Computed values

Compound & Symmetry & Functional & Remark & Magnetization M [μB/atom] \\
\hline
orthorhombic RaNiSi & Pnma & r2SCAN & - & 0.00 \\
LiZnVS4 & I-4 & r²SCAN+rVV10 & - & 0.00 \\
hexagonal LaCuO$_2$ & P6$_3$/mmc & r2SCAN & - & 0.00 \\
AcNiGe2 & I41/amd & r2SCAN & - & 0.00 \\
orthorhombic Mg$_2$Pt$_2$SnSi & Pmc2$_1$ & r2SCAN & - & 0.00 \\
Tl8Si3Te3Se7 & P1 & HSE06+D3 & - & 0.00 \\
tetragonal Ba$_2$MnNbO$_6$ & I4/mmm & r2SCAN & - & 0.00 \\
hexagonal KCu$_2$Si & P6$_3$/mmc & r2SCAN & - & 0.00 \\
cubic Ce$_2$Ac$_2$O$_7$ & Fd$\bar{3}$m & r2SCAN & - & 0.00 \\
orthorhombic TlPbErO$_3$ & Pnma & PBEsol & 4f moments left out & 0.00 \\
Li2BaO2 & C2/m & r2SCAN & - & 0.00 \\
YAl3C3 & P63/mmc & r2SCAN & - & 0.00 \\
CrVSe2Cl2 & Pmm2 & r²SCAN+rVV10 & the magnetic order is undecided & 0.83 \\
LiYPtSn & F-43m & PBEsol & - & 0.00 \\
monoclinic Pt$_7$Au$_2$Cd$_3$ & P2/m & PBE & - & 0.00 \\
rhombohedral LiMgH$_3$ & R$\bar{3}$ & r2SCAN & - & 0.00 \\